amorphous InGaZnO4, Ga atom (neighbours O at 1.82, 1.83, 1.87 and 1.89 Å; nearest metal Ga at 2.97 Å), defect-free, quenched sample 4 by r2SCAN ΔSCF (remark: not checked against measurements; a learned potential made the glass) -> Ga 2p chemical shift in binding energy, referenced to the average of all Ga sites in the defect-free film -0.08 eV
amorphous Ga2O3, Ga atom (with a share of the trapped electrons; neighbours O at 1.89, 1.89 and 1.92 Å; nearest metal Ga at 2.44 Å; 2.37 Å from the defect) at interstitial H (charge -1; as a hydroxyl; nearest metals Ga at 2.4 Å, Ga at 2.5 Å, Ga at 2.5 Å, Ga at 2.6 Å and Ga at 2.7 Å) by HSE06 ΔSCF on r2SCAN geometries (remark: not checked against measurements; a learned potential made the glass; metals trap two of the electrons, and in HSE06 such forms are almost never as stable as charge +1; includes a lasting rearrangement of the glass; without the cell's charged background, about 0.2 eV higher per unit of positive charge) -> Ga 2p chemical shift in binding energy, referenced to the average of all Ga sites in the defect-free film -0.35 eV
amorphous Ga-Zn oxide (Ga:Zn = 5:1), Ga atom (neighbours O at 1.84, 1.87 and 1.88 Å; H at 1.52 Å; nearest metal Zn at 2.94 Å; 1.52 Å from the defect) at an O vacancy holding one H (charge -1; as H on metal; the missing O was bonded to 3 Ga; nearest metals Ga at 1.5 Å, Ga at 1.7 Å, Ga at 2.1 Å, Ga at 3.2 Å and Ga at 3.4 Å) by r2SCAN ΔSCF (remark: not checked against measurements; a learned potential made the glass; metals trap two of the electrons, and in HSE06 such forms are almost never as stable as charge +1; without the cell's charged background, about 0.2 eV higher per unit of positive charge) -> Ga 2p chemical shift in binding energy, referenced to the average of all Ga sites in the defect-free film -0.64 eV
GaN, As substituting for Ga, charge +2, atom: Ga with 4 N at 1.92 to 2.04 Å, 3.2 Å from the defect by HSE06 ΔSCF on r2SCAN geometries (remark: such values missed their lab check, which had only other elements) -> Ga 2p core-level shift relative to the perfect crystal 0.98 eV
amorphous gallium-zinc oxide (2:1 Ga:Zn), metal with a share of the trapped electrons at an O vacancy holding one H (charge -1; with two electrons trapped on metals) by LAK ΔSCF on r2SCAN geometries (remark: not checked against measurements; a learned potential made the glass; without the cell's charged background, about 0.2 eV higher per unit of positive charge; some sites include a lasting rearrangement of the glass; most sites are probably less stable than at charge +1) -> ΔE$_{B}$(Ga 2p) relative to the Ga average in the defect-free film (mean of 11 sites where the atom is Ga) -0.48 eV, ΔE$_{B}$(Ga 2p) relative to the Ga average in the defect-free film (minimum of 11 Ga sites) -0.82 eV, Ga 2p core-level shift (CLS) from the mean Ga 2p BE of the defect-free film, maximum across the 11 sites that are Ga -0.18 eV
amorphous indium-gallium oxide (1:1 In:Ga), Ga atom (with a share of the trapped electrons; neighbours O at 1.87, 1.88 and 2.03 Å; nearest metal In at 2.68 Å; 3.89 Å from the defect) at interstitial H (charge -1; as a hydroxyl; nearest metals Ga at 2.4 Å, Ga at 2.5 Å, Ga at 2.5 Å, Ga at 2.8 Å and In at 2.9 Å) by HSE06 ΔSCF on r2SCAN geometries (remark: not checked against measurements; a learned potential made the glass; it may ionize in a larger cell; metals trap two of the electrons, and in HSE06 such forms are almost never as stable as charge +1; includes a lasting rearrangement of the glass; without the cell's charged background, about 0.2 eV higher per unit of positive charge) -> Ga 2p chemical shift in binding energy, referenced to the average of all Ga sites in the defect-free film -1.32 eV
amorphous phase of In-Ga-Zn-O with 1:2:1 cation stoichiometry, Ga atom (neighbours O at 1.82, 1.82, 1.85 and 1.90 Å; nearest metal Zn at 2.70 Å; 3.07 Å from the defect) at interstitial H (charge +1; as a hydroxyl; nearest metals Zn at 2.4 Å, Zn at 2.5 Å, Zn at 2.7 Å, Ga at 3.1 Å and Ga at 3.1 Å) by LAK ΔSCF on r2SCAN geometries (remark: not checked against measurements; a learned potential made the glass; without the cell's charged background, about 0.2 eV higher per unit of positive charge) -> Ga 2p chemical shift in binding energy, referenced to the average of all Ga sites in the defect-free film -0.12 eV
amorphous phase of In-Ga-Zn-O with 2:1:3 cation stoichiometry, Ga atom (neighbours O at 1.86, 1.91, 1.96, 1.99 and 2.02 Å; nearest metal Ga at 2.94 Å), defect-free, quenched sample 1 by HSE06 ΔSCF on r2SCAN geometries (remark: not checked against measurements; a learned potential made the glass) -> Ga 2p chemical shift in binding energy, referenced to the average of all Ga sites in the defect-free film 0.03 eV